1. Mg in place of one Ta atom 3.3 Å below the Si-terminated TaSi2(10-12) surface: r²SCAN+rVV10 on rescaled rev-vdW-DF2 geometries (remark: the same calculation in rev-vdW-DF2 missed its lab check on pure metals) substitution energy E_sub (Mg on the Ta site, elemental solid reference states) 2.65 eV, E_segr from a like site at 4.2 Å depth to this site (negative if exothermic) -0.40 eV
2. C in place of one Ru atom 2.3 Å below the Ru(10-11) surface, C relaxes off the site: rev-vdW-DF2 (remark: this method missed its lab check on pure metals; metastable, as a structure with a displaced host atom lies lower) reaction energy for C substitution on the Ru site, consuming CH4(g) and producing 2 H2(g) and Ru(s) 4.28 eV, E_segr from a like site at 4.4 Å depth to this site (negative if exothermic) -0.26 eV
3. one I solute atom at a substitutional site 2.0 Å under the FM Ni(111) surface: RPBE on rescaled rev-vdW-DF2 geometries (remark: the same calculation in rev-vdW-DF2 missed its lab check on pure metals) substitution energy with I referenced to HI(g) − ½ H2(g) and Ni to ferromagnetic bulk Ni 2.84 eV, E_segr from a like site at 4.0 Å depth to this site (negative if exothermic) 0.06 eV
4. Cu in place of one Ta atom 4.6 Å below the Ta(110) surface: BEEF-vdW on rescaled rev-vdW-DF2 geometries (remark: the same calculation in rev-vdW-DF2 missed its lab check on pure metals) substitution energy E_sub (Cu on the Ta site, elemental solid reference states) 0.70 eV
5. P in place of one Si atom 4.4 Å below the Si-terminated tetragonal MoSi2(112) surface: r²SCAN+rVV10 on rescaled rev-vdW-DF2 geometries (remark: the same calculation in rev-vdW-DF2 missed its lab check on pure metals) substitutional incorporation energy (P source: gaseous PH3 minus 3/2 H2, Si sink: crystalline Si) -0.06 eV
6. one Si-for-Al substitution 2.9 Å deep in NiAl(100) with Al termination: rev-vdW-DF2 (remark: this method missed its lab check on pure metals; the clean slab may be magnetic) substitution energy E_sub (Si on the Al site, elemental solid reference states) 0.51 eV
7. Rh in place of one Sc atom 4.9 Å below the Al/Sc-terminated Al3Sc(111) surface: RPBE on rescaled rev-vdW-DF2 geometries (remark: the same calculation in rev-vdW-DF2 missed its lab check on pure metals) substitution energy E_sub (Rh on the Sc site, elemental solid reference states) 0.80 eV
8. N in place of one Ti atom 3.8 Å below the Si/Ti-terminated Ti5Si3(0001) surface, N relaxes off the site: rev-vdW-DF2 (remark: this method missed its lab check on pure metals) substitutional incorporation energy (N source: gaseous NH3 minus 3/2 H2, Ti sink: crystalline Ti) 3.25 eV
9. one Ta-for-Al substitution 4.0 Å deep in Al3Ti(110) with Al termination: rev-vdW-DF2 (remark: this method missed its lab check on pure metals) substitution energy E_sub (Ta on the Al site, elemental solid reference states) 0.63 eV
10. Ru at an Ta site in a-TaB2, mean of the per-site values: RPBE on r²SCAN geometries (remark: not checked against measurements; a learned potential made the glass) substitution energy with bulk Ru and bulk Ta as reference states 1.22 eV
11. substitutional Mg impurity at a lattice site 1.9 Å beneath the (100) surface of Pd: RPBE on rescaled rev-vdW-DF2 geometries (remark: the same calculation in rev-vdW-DF2 missed its lab check on pure metals) substitution energy E_sub (Mg on the Pd site, elemental solid reference states) -2.22 eV, E_segr from a like site at 3.9 Å depth to this site (negative if exothermic) -0.10 eV
12. one Mg dopant at a first-layer Mo lattice site of the Mo(100) slab: r²SCAN+rVV10 on rescaled rev-vdW-DF2 geometries (remark: the same calculation in rev-vdW-DF2 missed its lab check on pure metals) substitution energy E_sub (Mg on the Mo site, elemental solid reference states) -1.37 eV
13. substitutional Mg impurity at a lattice site 4.4 Å beneath the (110) surface of W: RPBE on rescaled rev-vdW-DF2 geometries (remark: the same calculation in rev-vdW-DF2 missed its lab check on pure metals) substitution energy E_sub (Mg on the W site, elemental solid reference states) 1.23 eV
14. Na at an W site in a-W4N, mean of the per-site values: PBEsol on r²SCAN geometries (remark: not checked against measurements; a learned potential made the glass) substitution energy with bulk Na and bulk W as reference states 2.99 eV
15. S_Ru defect 4.2 Å beneath the CsCl-type RuSi(110) surface with mixed Ru/Si termination: rev-vdW-DF2 (remark: this method missed its lab check on pure metals) reaction energy for substituting S for Ru, consuming H2S(g) and releasing H2(g) and Ru(s) 3.91 eV
16. Br in place of one Rh atom 4.3 Å below the Al/Rh-terminated RhAl(110) surface: BEEF-vdW on rescaled rev-vdW-DF2 geometries (remark: the same calculation in rev-vdW-DF2 missed its lab check on pure metals) reaction energy for substituting Br for Rh, consuming HBr(g) and yielding ½ H2(g) and Rh(s) 6.16 eV
17. one Ta-for-Al substitution 4.7 Å deep in θ-CuAl2(001) with Al termination: RPBE on rescaled rev-vdW-DF2 geometries (remark: the same calculation in rev-vdW-DF2 missed its lab check on pure metals) substitution energy E_sub (Ta on the Al site, elemental solid reference states) 0.44 eV
18. substitutional P impurity at a lattice site 4.7 Å beneath the (111) surface of Al: rev-vdW-DF2 (remark: this method missed its lab check on pure metals) substitutional incorporation energy (P source: gaseous PH3 minus 3/2 H2, Al sink: crystalline Al) 0.08 eV
19. N_Ir in the first atomic plane of stepped Ir(211), N displaced from the lattice site after relaxation: BEEF-vdW on rescaled rev-vdW-DF2 geometries (remark: the same calculation in rev-vdW-DF2 missed its lab check on pure metals) substitutional incorporation energy (N source: gaseous NH3 minus 3/2 H2, Ir sink: crystalline Ir) 1.04 eV, E_segr from a like site at 4.6 Å depth to this site (negative if exothermic) -3.51 eV
20. one molybdenum atom incorporated on the iridium sublattice of IrSi at 0.6 Å below the silicon-terminated (011) face, lattice constants ordered b < a < c: rev-vdW-DF2 (remark: this method missed its lab check on pure metals) substitution energy E_sub (Mo on the Ir site, elemental solid reference states) 1.58 eV, E_segr from a like site at 3.5 Å depth to this site (negative if exothermic) 0.29 eV
21. As substituting for one Co atom at a depth of 4.3 Å in Co/Si-terminated CoSi(100): RPBE on rescaled rev-vdW-DF2 geometries (remark: the same calculation in rev-vdW-DF2 missed its lab check on pure metals; the clean slab may be magnetic) substitutional formation energy E_f (μ_As from gaseous AsH3 minus 3/2 H2, μ_Co from ferromagnetic solid Co) 3.96 eV
22. one aluminum atom incorporated on the molybdenum sublattice of Mo3Si at 2.4 Å below the silicon-terminated (110) face: BEEF-vdW on rescaled rev-vdW-DF2 geometries (remark: the same calculation in rev-vdW-DF2 missed its lab check on pure metals) substitution energy E_sub (Al on the Mo site, elemental solid reference states) 0.64 eV, E_segr from a like site at 4.1 Å depth to this site (negative if exothermic) -0.07 eV
23. Zn_Al point defect in the uppermost plane of the Al-terminated (110) facet of γ-TiAl, indices in the basis of the four-atom cell's lattice vectors: rev-vdW-DF2 (remark: this method missed its lab check on pure metals) substitution energy E_sub (Zn on the Al site, elemental solid reference states) 0.23 eV, E_segr from a like site at 5.5 Å depth to this site (negative if exothermic) -0.17 eV
24. ruthenium substituted for one silicon atom 2.6 Å beneath the silicon-terminated (011) surface of RhSi with the MnP-type structure, lattice constants ordered b < a < c: RPBE on rescaled rev-vdW-DF2 geometries (remark: the same calculation in rev-vdW-DF2 missed its lab check on pure metals) substitution energy E_sub (Ru on the Si site, elemental solid reference states) 3.61 eV, E_segr from a like site at 4.2 Å depth to this site (negative if exothermic) -0.21 eV